- TaN in P-6m2, Cr migration by the interstitial mechanism: DFT (r2SCAN) Q_Bader(Cr), lowest-energy state 0.08 e, magnetic moment of Cr in the lowest-energy state 0 Bohr magnetons, ΔV_rel (ground state) 16.6 Å^3, shortest Cr-N distance in the lowest-energy state 1.72 angstrom